First-principles data

At the r²SCAN with HSE06 band edges level, RhSbSe (space group P213) shows a p-type pinning level above the valence band edge of -0.21 eV and an n-type pinning energy below the conduction band minimum of -0.67 eV.
According to r²SCAN+rVV10 with HSE06 band edges, Cd3ZnSe4 (space group P-43m) has a p-type pinning level above the valence band edge of -0.20 eV and an n-type pinning energy below the conduction band minimum of -0.72 eV.
At the r²SCAN with HSE06 band edges level, monoclinic Na₃Cd₂AsO₆ (space group No. 12) shows a p-type pinning level above the valence band edge of 0.62 eV and an n-type pinning energy below the conduction band minimum of -0.01 eV.
According to r²SCAN with HSE06 band edges, triclinic In₄Sn₃O₁₂ (space group No. 1) has a p-type pinning level above the valence band edge of 2.25 eV and an n-type pinning energy below the conduction band minimum of -0.65 eV.
According to r²SCAN+rVV10 with HSE06 band edges, tetragonal Cd₃BeTe₄ (space group No. 121) has a p-type pinning level above the valence band edge of -0.45 eV and an n-type pinning energy below the conduction band minimum of 0.30 eV.
According to r²SCAN+rVV10 with HSE06 band edges, Cd4ZnSe5 (space group R3m) has a p-type pinning level above the valence band edge of -0.26 eV and an n-type pinning energy below the conduction band minimum of -0.66 eV.
At the r²SCAN with HSE06 band edges level, chalcopyrite CdGeP2 (space group I-42d) shows a p-type pinning level above the valence band edge of -0.08 eV and an n-type pinning energy below the conduction band minimum of 0.01 eV.
At the r²SCAN with HSE06 band edges level, orthorhombic Ag₂SnGeS₄ (space group No. 31) shows a p-type pinning level above the valence band edge of 0.03 eV and an n-type pinning energy below the conduction band minimum of 1.00 eV.
According to r²SCAN+rVV10 with HSE06 band edges, rhombohedral Te₄O₉ (space group No. 148) (remark: only lower bounds) has a p-type pinning level above the valence band edge of 1.01 eV and an n-type pinning energy below the conduction band minimum of 0.56 eV.
According to r²SCAN+rVV10 with HSE06 band edges, orthorhombic BaCuScTe₂Se (space group No. 63) has a p-type pinning level above the valence band edge of -0.41 eV and an n-type pinning energy below the conduction band minimum of 0.27 eV.
According to r²SCAN with HSE06 band edges, rhombohedral Rb₂Cd(SeO₃)₂ (space group No. 166) (remark: only lower bounds) has a p-type pinning level above the valence band edge of 0.68 eV and an n-type pinning energy below the conduction band minimum of 2.01 eV.
At the r²SCAN with HSE06 band edges level, rhombohedral BiSc(BO₃)₂ (space group No. 148) shows a p-type pinning level above the valence band edge of 0.78 eV.
At the r²SCAN with HSE06 band edges level, triclinic FeSi₄As₄ (space group No. 1) shows a p-type pinning level above the valence band edge of 0.68 eV and an n-type pinning energy below the conduction band minimum of -0.16 eV.
According to r²SCAN+rVV10 with HSE06 band edges, Sb2S3 (space group C2/m) has a p-type pinning level above the valence band edge of 0.59 eV and an n-type pinning energy below the conduction band minimum of 0.42 eV.
At the r²SCAN+rVV10 with HSE06 band edges level, orthorhombic CsNb₄Br₁₁ (space group No. 51) shows a p-type pinning level above the valence band edge of -1.20 eV and an n-type pinning energy below the conduction band minimum of -0.24 eV.
At the r²SCAN with HSE06 band edges level, monoclinic Ag₂Ga₂Se₃S (space group No. 5) shows a p-type pinning level above the valence band edge of -0.16 eV and an n-type pinning energy below the conduction band minimum of 0.36 eV.